DFT results

Within HSE06, LaInH6 (R-3m) is found to have a theoretical band gap E$_{g}$ of 0.0 eV.
tetragonal InFeRh$_{4}$Al$_{2}$ (P4/mmm) was studied in r2SCAN (remark: not the ground state), where its density of states within about 0.2 eV of the Fermi energy equals 0.476 states/eV per atom, its spin polarization ratio near the Fermi energy equals -35.68 %, its VRH shear modulus G equals 80.66 GPa, its Hill-averaged Young's modulus equals 213.6 GPa, its C$_{11}$ equals 325.7 GPa and its C$_{12}$ equals 117.5 GPa.
W5Mo4 (I4/mmm) was studied in EAM (force field), where its volume equals 16 Å³/atom.
Within HSE06, orthorhombic CoAl$_{2}$SO$_{8}$ (Cmmm) (biaxially strained by -0.8% in the (001) plane) is found to have a theoretical band gap E$_{g}$ of 1.8 eV.